Calculated properties

| Compound | Space group | Case | Method | Computed band gap [eV] |
|---|---|---|---|---|
| Ag16Al15SbTe8S24 | P1, #1 | spin polarization neglected | r2SCANh | 2.32 |
| Cs3GdF6 | Ia-3, #206 | - | HSE06 hybrid DFT | 6.92 |
| Mn4Ni9Hg6 | P4/m, #83 | - | r2SCAN meta-GGA | 0.00 |
| LiBa2B5O10 | P2_1/m, #11 | - | HSE06 hybrid DFT | 6.67 |
| NiMnF8 | C2/m, #12 | - | r2SCAN+rVV10 | 0.00 |
| Ni8In4TaTe8 | P6_3/mmc, #194 | - | r2SCAN+rVV10 | 0.00 |
| K3WO5 | Pnma, #62 | - | r2SCAN+U | 2.00 |
| CsAuSn15Te15 | P1, #1 | - | r2SCAN meta-GGA | 0.20 |
| Ba2CdO3 | Imm2, #44 | - | HSE06 hybrid DFT | 2.26 |
| NaAlSi2N4 | Pc, #7 | - | HSE06 hybrid DFT | 4.77 |
| Ca4In2Te5 | P-3m1, #164 | - | r2SCAN meta-GGA | 0.50 |
| BaZrSe3 | Pnma, #62 | - | HSE06 hybrid DFT | 0.94 |